Simulation summary

We ran r2SCAN meta-GGA on Al2 Li2 O6 Si1 (C222) and found that its mass density is 2.32 g/cm³, its energy relative to competing phases is 44 meV per atom and its cohesive energy of the solid is 5.89 eV/atom.
When copper niobium oxide (Cu6NbO8) (I422) is calculated with r2SCAN meta-GGA, the mass density is 5.25 g/cm³, the energy relative to competing phases is 122 meV per atom, the cohesive energy of the solid is 4.62 eV/atom and the density of states at the Fermi level is 0.32 per eV per atom.
When magnesium cadmium telluride (Mg2CdTe3) (Cc) is calculated with r2SCAN meta-GGA, the mass density is 4.40 g/cm³, the energy relative to competing phases is 2 meV per atom and the cohesive energy of the solid is 2.78 eV/atom.
When intermetallic Sc2Fe3Ga4 (Cmc21) is calculated with r2SCAN meta-GGA, the mass density is 6.39 g/cm³, the energy relative to competing phases is 113 meV per atom, the cohesive energy of the solid is 4.03 eV/atom and the density of states at the Fermi level is 0.42 per eV per atom.
We ran OFR2 on A15 Mo3Sn (Pm-3n) and found that its mass density is 10.34 g/cm³ and its density of states at the Fermi level is 0.57 per eV per atom.
When SrCu3Ga2 (Cmcm) is calculated with r2SCAN meta-GGA, the mass density is 6.59 g/cm³, the energy relative to competing phases is 43 meV per atom, the cohesive energy of the solid is 3.45 eV/atom and the density of states at the Fermi level is 0.42 per eV per atom.
When intermetallic La3RuIn (P63/mmc) is calculated with r2SCAN meta-GGA, the mass density is 6.98 g/cm³, the energy relative to competing phases is -43 meV per atom, the cohesive energy of the solid is 4.60 eV/atom and the density of states at the Fermi level is 0.49 per eV per atom.
When CaF2 (Fm-3m) is measured, the density is 3.181 g/cm³ (fluorite, 298 K) and the cohesive energy is 370.6 kcal/mol. We ran r2SCAN+rVV10 on cubic calcium fluoride and found that its mass density is 3.26 g/cm³, its energy relative to competing phases is -1358 meV per atom and its cohesive energy of the solid is 5.62 eV/atom.
When Hf3V2Ge3 (P63/mcm) is calculated with r2SCAN meta-GGA, the mass density is 10.53 g/cm³, the energy relative to competing phases is 4 meV per atom, the cohesive energy of the solid is 5.73 eV/atom and the density of states at the Fermi level is 0.39 per eV per atom.
We ran r2SCAN meta-GGA on Mg6Ni (P-1) and found that its mass density is 2.47 g/cm³, its energy relative to competing phases is 31 meV per atom, its cohesive energy of the solid is 2.15 eV/atom and its density of states at the Fermi level is 0.31 per eV per atom.
We ran r2SCAN meta-GGA on barium strontium oxide (BaSr2O3) (Immm) and found that its mass density is 5.34 g/cm³ and its energy relative to competing phases is 31 meV per atom.
We ran r2SCAN meta-GGA on NiIn5 (Pmma) and found that its mass density is 7.87 g/cm³, its cohesive energy of the solid is 2.84 eV/atom and its density of states at the Fermi level is 0.36 per eV per atom.